Computed values

With HISS, we obtain for the (010) surface of Ba3Pd2Cu2 [C2/m] (10.9 Å film) a theoretical band gap of 0.00 eV.
Calculations on monoclinic Hf2Ta2GaSi [C2] with HISS yield a theoretical band gap of 0.00 eV.
With r2SCAN, we obtain for monoclinic Co3Ga2Ge2 [C2/m] a theoretical band gap of 0.00 eV.
Calculations on the orthorhombic MnFeB3(0 0 1) surface [Cmcm] (7.4 Å thick layer) with PBEsol yield a theoretical band gap of 0.00 eV.
Calculations on monoclinic VCr4Mo2 [C2/m] with PBEsol yield a theoretical band gap of 0.00 eV.
Measurements on Pd1.5Te2 (alloy) find a band gap of 0 eV (a metal, no gap). Calculations on monoclinic Pd3Te4 [C2/m] with HISS yield a theoretical band gap of 0.00 eV.
With r2SCAN, we obtain for the (100) surface of Tl2HgSnTe4 [I-42m] (8.4 Å film) a theoretical band gap of 1.31 eV.
With HSE06, we obtain for Pt8AgPd3Ge4 [Cm] a theoretical band gap of 0.00 eV.
Calculations on orthorhombic GaAsO4 [C2221] with HSE06 yield a theoretical band gap of 5.50 eV.
Calculations on the hexagonal Sr3PtGa3Ge2(10-10) surface [P-62m] (6.2 Å thick layer) with HSE06 yield a theoretical band gap of 0.00 eV.
With HISS, we obtain for a slab model of the (110) surface of PtZnIn (t ≈ 11 Å, outermost In atoms replaced with Ga) a theoretical band gap of 0.00 eV.
Calculations on monoclinic Pb2Hf5ZrO14 [Pm] with r2SCAN50 yield a theoretical band gap of 6.99 eV.
With HSE06, we obtain for hexagonal Hf3RhAu2Al3 [P-62m] a theoretical band gap of 0.00 eV.
With HSE06, we obtain for the tetragonal Rb2RuCl5Br(1 0 0) surface [I4mm] (10.6 Å thick layer) a theoretical band gap of 1.57 eV.
Calculations on Ge2ZrF8 [C2/m] with rVV10 yield a theoretical band gap of 4.23 eV.
With HSE12s, we obtain for the tetragonal BaSrBiF2(1 0 0) surface [I4mm] (8.2 Å thick layer) a theoretical band gap of 0.00 eV.